Al(C2H5)2(hfac) adsorbed on Al/Cu-terminated η2-CuAl(001) (axes b < c < a), hfac: hexafluoroacetylacetonate
functional: rev-vdW-DF2
change in zero-point energy upon adsorption: -0.03 eV
adsorbate net charge from Bader charge analysis: -1.85 e
adsorbate-induced work function change, one adsorbate per 1.48 nm²: 0.26 eV
upper end of the adsorbate's harmonic vibrational spectrum: 3095 cm^-1

CH3OH on Al-terminated D0₂₃-ZrAl3(110)
functional: rev-vdW-DF2
change in zero-point energy upon adsorption: 0.05 eV
adsorbate net charge from Bader charge analysis: -0.14 e
adsorbate-induced work function change, one adsorbate per 1.47 nm²: -0.47 eV
upper end of the adsorbate's harmonic vibrational spectrum: 3377 cm^-1

BF3* on Pt(111)
functional: rev-vdW-DF2
change in zero-point energy upon adsorption: 0.01 eV
adsorbate net charge from Bader charge analysis: -0.04 e
adsorbate-induced work function change, one adsorbate per 1.29 nm²: -0.04 eV
upper end of the adsorbate's harmonic vibrational spectrum: 1390 cm^-1

SiCl2I2 adsorbed on the Co/Si termination of CoSi2(110)
functional: rev-vdW-DF2
change in zero-point energy upon adsorption: 0.01 eV
adsorbate net charge from Bader charge analysis: 0.09 e
adsorbate-induced work function change, one adsorbate per 1.21 nm²: -0.57 eV
upper end of the adsorbate's harmonic vibrational spectrum: 565 cm^-1

SiH3CH3 on a tetragonal MoSi2(110) surface terminated by both Mo and Si atoms
functional: rev-vdW-DF2
change in zero-point energy upon adsorption: -0.07 eV
adsorbate net charge from Bader charge analysis: -0.39 e
adsorbate-induced work function change, one adsorbate per 1.25 nm²: -0.02 eV
upper end of the adsorbate's harmonic vibrational spectrum: 3029 cm^-1

Hdmap adsorbed on Al-terminated NiAl(100), Hdmap: 1-dimethylamino-2-propanol
functional: rev-vdW-DF2
change in zero-point energy upon adsorption: 0.04 eV
adsorbate net charge from Bader charge analysis: -0.36 e
adsorbate-induced work function change, one adsorbate per 1.0 nm²: -1.56 eV
upper end of the adsorbate's harmonic vibrational spectrum: 3117 cm^-1

adsorbed SiCl2F2 on Ni–Si-terminated NiSi(010) (lattice constants ordered b < a < c)
functional: rev-vdW-DF2
change in zero-point energy upon adsorption: 0.02 eV
adsorbate net charge from Bader charge analysis: -0.05 e
adsorbate-induced work function change, one adsorbate per 1.16 nm²: -0.01 eV
upper end of the adsorbate's harmonic vibrational spectrum: 945 cm^-1

c-C(CH2)CHCHCHCH/Ir(100)
functional: rev-vdW-DF2
change in zero-point energy upon adsorption: 0.03 eV
adsorbate net charge from Bader charge analysis: -0.12 e
adsorbate-induced work function change, one adsorbate per 1.19 nm²: -1.03 eV
upper end of the adsorbate's harmonic vibrational spectrum: 3110 cm^-1